DFT results

Formula & System & Functional & Remark & Segregation energy from the film's middle (negative if favorable) [eV per Hf] \\
\hline
slab model of the monoclinic ZrO$_2$ (001) surface (P21/c, free-standing, 6 cation layers) & 1 Hf_Zr in a bare 2×1 cell of 54 Å², dopants in the first cation layer & one-shot HSE06 on r²SCAN+rVV10 orbitals and geometries & the same calculation in r2SCAN+rVV10 missed its lab check & 0.043 \\